- adjacent Nb-on-Mo and C-on-S substitution pair in suspended monolayer 2H-MoS₂: rev-vdW-DF2 q at E_F = E_VBM + E_g/2 -1 e
- V_N–Cd_B pair in isolated 1L h-BN: r2SCAN+rVV10 q at E_F = E_VBM + E_g/2 0.00 e
- aluminum interstitial embedded in the layer of an unsupported 2H-WS₂ monolayer: DFT-HSE06 (remark: a further charge may be stable) q at E_F = E_VBM + E_g/2 0.00 e, most positive thermodynamically stable charge 0.00 e, most negative stable charge state -1 e
- Pt substituting for S in free-standing monolayer 1T-SnS₂: DFT-HSE06 (remark: a further charge may be stable) q at E_F = E_VBM + E_g/2 0.00 e, most positive thermodynamically stable charge 2 e, most negative stable charge state 0.00 e
- ruthenium interstitial embedded in the layer of an unsupported 2H-WSe₂ monolayer: dielectric-dependent range-separated hybrid r2SCAN q at E_F = E_VBM + E_g/2 0.00 e, most positive thermodynamically stable charge 1 e, most negative stable charge state -1 e
- substitutional Si on the Ge site in a freestanding puckered GeSe monolayer: DFT-HSE06 (remark: a charge is only barely stable) q at E_F = E_VBM + E_g/2 0.00 e, most positive thermodynamically stable charge 0.00 e, most negative stable charge state -2 e
- HfZrO₄ (space group P1̄), iron replacing hafnium, an ordered alloy, with the pure elements as reservoirs: DFT-HSE06 (remark: a hybrid suits this metal reservoir poorly; not checked against measurements) lowest-formation-energy charge state at midgap -1 e, formation energy at the VBM for charge state +2 6.82 eV, formation energy at the VBM for charge state -1 9.35 eV, formation energy at the VBM for charge state -2 12.79 eV
- 2N_Se (adjacent sites, opposite Se planes) in freestanding 1L 2H-MoSe₂: r2SCAN+rVV10 q at E_F = E_VBM + E_g/2 0.00 e